Simulation summary

Hg2GeSe4 in I-4, gap: HSE06, wavelength: 589, thickness: 500 / an independent-particle absorption spectrum (r2SCAN+rVV10, shifted to HSE06's gap) / calculated absorption onset offset E_onset − Eg: 0.05 eV / RI at 589 nm: 3.39 / optical birefringence at 589 nm: 0.112
Ca2SiSe4 in Pnma, gap: HSE06, wavelength: 589, thickness: 500 / an independent-particle absorption spectrum (r2SCAN, shifted to HSE06's gap) / calculated absorption onset offset E_onset − Eg: 0.37 eV / RI at 589 nm: 2.28 / optical birefringence at 589 nm: 0.060
La2N2S in C2/c, gap: HSE06, wavelength: 589, thickness: 500 / an independent-particle absorption spectrum (r2SCAN+rVV10, shifted to HSE06's gap) / calculated absorption onset offset E_onset − Eg: 0.20 eV / RI at 589 nm: 3.14 / optical birefringence at 589 nm: 0.228
Zn2GaO2N in P63mc, gap: HSE06, wavelength: 589, thickness: 500 / an independent-particle absorption spectrum (r2SCAN, shifted to HSE06's gap) / calculated absorption onset offset E_onset − Eg: 0.02 eV / RI at 589 nm: 2.16 / optical birefringence at 589 nm: 0.006
Ag2SeO4 in Fddd, gap: HSE06, wavelength: 589, thickness: 500 / an independent-particle absorption spectrum (r2SCAN, shifted to HSE06's gap) / calculated absorption onset offset E_onset − Eg: 0.59 eV / RI at 589 nm: 1.99 / optical birefringence at 589 nm: 0.025
kanonaite (AlMnSiO5), gap: HSE06, wavelength: 589, thickness: 500 / an independent-particle absorption spectrum (r2SCAN+U, shifted to HSE06's gap) / calculated absorption onset offset E_onset − Eg: 0.19 eV / RI at 589 nm: 1.77 / optical birefringence at 589 nm: 0.128
Ag2BaGeS4 in I-42m, gap: HSE06, wavelength: 589, thickness: 500 / an independent-particle absorption spectrum (r2SCAN, shifted to HSE06's gap) / calculated absorption onset offset E_onset − Eg: 1.20 eV / RI at 589 nm: 2.54 / optical birefringence at 589 nm: 0.205
ZrCuSiAs-type ZnLaAsO in P4/nmm, gap: HSE06, wavelength: 589, thickness: 500 / an independent-particle absorption spectrum (r2SCAN, shifted to HSE06's gap) / calculated absorption onset offset E_onset − Eg: 1.21 eV / RI at 589 nm: 3.27 / optical birefringence at 589 nm: 0.299